Calculated properties

Crystal & Space group & Theory & Result \\
\hline
orthorhombic Sr-Mg-Ni compound SrMg$_{2}$Ni & Cmcm & DFT-r2SCAN & compression modulus 36 GPa \\
hexagonal La-Rh-Cu compound LaRhCu & P-6m2 & DFT-r2SCAN & imaginary dielectric function ε$_{2}$ (interband only) at 0.5 eV 16; imaginary dielectric function ε$_{2}$ (interband only) at 0.75 eV 20; imaginary dielectric function ε$_{2}$ (interband only) at 1 eV 35; imaginary dielectric function ε$_{2}$ (interband only) at 1.25 eV 23; imaginary dielectric function ε$_{2}$ (interband only) at 1.5 eV 25; imaginary dielectric function ε$_{2}$ (interband only) at 2 eV 26 \\
monoclinic gold rhodium fluoride AuRhF$_{5}$ & C2/c & DFT-HSE06 & calculated bandgap energy 1.99 eV \\
tetragonal Y-Ni-Pt-Ga compound Y$_{2}$Ni$_{2}$Pt$_{5}$Ga & P4/mbm & DFT-r2SCAN & ħω_p 2.84 eV; r.m.s. Fermi speed 2.94 ×10⁵ m/s; resistivity–mean free path product (ρλ) 20.1 ×10⁻¹⁶ Ω m²; lowest Drude plasma frequency 2.70 eV; maximum plasma energy ħω_p 3.09 eV; product of resistivity and electron mean free path along the most favourable axis 17.3 ×10⁻¹⁶ Ω m² \\
orthorhombic scandium platinum germanide Sc$_{3}$Pt$_{4}$Ge$_{4}$ & Immm & DFT-r2SCAN & imaginary dielectric function ε$_{2}$ (interband only) at 3 eV 18; imaginary dielectric function ε$_{2}$ (interband only) at 5 eV 9.6 \\
AuTeBr8 & P-1 & r2SCAN+rVV10 & effective mass m$_{n}$* for electrons 5° away from the a axis 0.74 m_0; effective electron mass along a direction 24° from [010] 2.0 m_0; electron effective mass along a direction 21° from [01−1] 16 m_0 \\
monoclinic cesium cadmium zinc chloride CsCdZnCl$_{5}$ & C2/c & r2SCAN+rVV10 & electron occupation of the 3p subshell per chlorine atom 5.7; barycentre of the filled part of the Cl 3p band referenced to the valence band edge E$_{v}$ -1.14 eV \\
monoclinic La-Cu-Ag compound LaCuAg & C2/m & DFT-r2SCAN & magnitude of e²qQ/h at the Cu site 31.8 MHz; highest nuclear quadrupole resonance frequency of copper 17.1 MHz; main component V$_{zz}$ of the EFG tensor at Ag -3.53 ×10²¹ V/m²; (V$_{xx}$ − V$_{yy}$)/V$_{zz}$ at the Ag site 0.29 \\
tetragonal PaCoON & P4/mmm & DFT-r2SCAN & ħω_p 3.08 eV; r.m.s. Fermi speed 2.94 ×10⁵ m/s; resistivity–mean free path product (ρλ) 16.0 ×10⁻¹⁶ Ω m²; lowest Drude plasma frequency 2.44 eV; maximum plasma energy ħω_p 3.36 eV; product of resistivity and electron mean free path along the most favourable axis 13.7 ×10⁻¹⁶ Ω m² \\
Pd8Ga2Sb & C2/m & DFT-r2SCAN & real part of the dielectric constant at a wavelength of 633 nm -5.5; optical dielectric constant (imaginary part, 633 nm) 16 \\
tetragonal La-Pt-Zn-In compound La$_{2}$Pt$_{3}$Zn$_{4}$In & P-4m2 & DFT-r2SCAN & average atomic basin volume of lanthanum from Bader analysis 21.8 Å^3; average atomic basin volume of platinum from Bader analysis 25.6 Å^3; average atomic basin volume of zinc from Bader analysis 14.8 Å^3; average atomic basin volume of indium from Bader analysis 20.2 Å^3 \\
Sc2MnFeSi2C & Cm & DFT-r2SCAN & total magnetic moment per atom 0.00 μ_B/atom \\
rhombohedral silver molybdenum fluoride Ag$_{6}$MoF$_{12}$ & R-3 & DFT-r2SCAN & density of states at the Fermi energy 0.39 per eV per atom \\
K3Al2As3 & P21/m & r2SCAN+rVV10 & energy offset between the first and second valence bands 0.22 eV \\
Sr2Fe2Si2C & C2/m & DFT-r2SCAN & elastic constant C$_{11}$ 142 GPa; elastic constant C$_{12}$ 4.4 GPa; elastic constant C$_{13}$ 20.3 GPa; elastic constant C$_{22}$ 136 GPa; elastic constant C$_{23}$ 35.6 GPa; elastic constant C$_{33}$ 92.6 GPa \\
monoclinic PbRbPO$_{4}$ & P2$_{1}$/m & DFT-r2SCAN & electron occupation of the 3p subshell per phosphorus atom 1.0; barycentre of the filled part of the P 3p band referenced to the valence band edge E$_{v}$ -4.64 eV; electron occupation of the 2p subshell per oxygen atom 5.0; barycentre of the filled part of the O 2p band referenced to the valence band edge E$_{v}$ -2.39 eV \\